Computed values

Task: estimate the PBE result for Ti₃SiO₈ [C2/m, no. 12] (remark: without LO-TO splitting).
Answer: top zone-centre optical mode 794 cm^-1